Q: What does r²SCAN+rVV10 give for XeF2 on aminated monoclinic HfO2(001) bearing 3.8 nm⁻² bridging NH2 and 3.8 nm⁻² bridging OH (molecularly adsorbed at 0.95 per nm²) (remark: the surface is metastable, as it has a lower form; at best metastable, as a reacted form is lower in r2SCAN+rVV10)?
A: The surface deformation energy is 0.14 eV, the E_def(adsorbate) is 0.03 eV, the interaction energy of the strained adsorbate and surface in the distortion/interaction analysis is -0.80 eV, the non-local van der Waals contribution to the adsorption energy is -0.28 eV, the zero-point energy change upon adsorption (ΔZPE) is 0.01 eV and the highest adsorbate harmonic frequency is 530 cm⁻¹.